Computed values

Q: What does r2SCAN give for Li₂SnF₆ in P3̄1m?
A: The cell volume per atom is 10.6 Å³ per atom.

Task: estimate the r2SCAN result for Li₆S₂Se in I4/mmm (-0.75% (001) biaxial strain).
Answer: a-axis length 4.060 Å, c-axis length 17.45 Å, ρ 2.132 g cm⁻³, average nearest-neighbor distance ⟨d_NN⟩ 2.484 Å, shortest center-to-vertex distance in the S coordination polyhedron 2.476 Å and distance from S to its farthest first-shell neighbor 2.479 Å